DFT results

Sc5Cu4Al (space group P4/mmm), (101) surface, 12.6 Å film / r²SCAN / theoretical energy gap 0.00 eV